With HSE06, we obtain for a neutral Se vacancy (site 6 of 6) in Pb5Sn2Se6Te in P1 (28-atom cell, from the pure elements) (remark: doubtful: it includes the strain energy of another functional's geometry) an E_form of 2.28 eV.

Calculations on a neutral vanadium-on-Mg antisite in VIn2MgO6 in R3 (40-atom simulation cell, with respect to the elemental phases) with LDA (remark: doubtful: it includes the strain energy of another functional's geometry) yield an E_form of 1.55 eV.

With r²SCAN+rVV10, we obtain for a neutral Al vacancy in Ta2Co2AlSb in I-42d (24-atom cell, from the pure elements) (remark: doubtful: it includes the strain energy of another functional's geometry) an E_form of 5.43 eV.

With r2SCAN, we obtain for a neutral missing N atom (next to 3 Hf and 3 Y) in HfY2N3 in P-3m1 (24-atom simulation cell, with respect to the elemental phases) (remark: doubtful) an E_form of 4.51 eV.

With PET-OMAD-S+D3(BJ) (machine-learned potential), we obtain for a neutral missing K atom in Ag3Na2KP2 in R-3m (32-atom simulation cell, with respect to the elemental phases) an E_form of 2.25 eV.

Calculations on a neutral missing Mn atom in MnK4Br6 in R-3c (44-atom simulation cell, with respect to the elemental phases) with HSE06 yield an E_form of 5.24 eV.

Calculations on a neutral missing Eu atom in cotunnite-type europium(II) chloride (24-atom supercell, Eu-rich conditions) with HSE06 (remark: doubtful: it includes the strain energy of another functional's geometry) yield an E_form of 6.26 eV.

With PBEsol, we obtain for a neutral S-on-Si antisite in a sheet of SiS (48-atom cell, Si-rich) an E_form of 3.28 eV.

Calculations on a neutral P-on-Ga antisite in AlGaB2P4 in Cm (32-atom simulation cell, with respect to the elemental phases) with vdW-DF3-opt1 (remark: doubtful: it includes the strain energy of another functional's geometry) yield an E_form of 1.86 eV.

Calculations on a neutral Ni-on-Sn antisite in SnNiFeO4 in Imma (28-atom simulation cell, with respect to the elemental phases) with optPBE-vdW (remark: doubtful: it includes the strain energy of another functional's geometry) yield an E_form of 0.07 eV.

Calculations on a neutral missing O atom (4-fold site) in TaSc2LiO6 in R3 (70-atom simulation cell, with respect to the elemental phases) with HSE06 yield an E_form of 6.38 eV.

With HSE06+D3(BJ), we obtain for a neutral missing S atom (site 2 of 5) in TaZr2Hf2S10 in P-3m1 (45-atom simulation cell, with respect to the elemental phases) (remark: doubtful: it includes the strain energy of another functional's geometry) an E_form of 2.84 eV.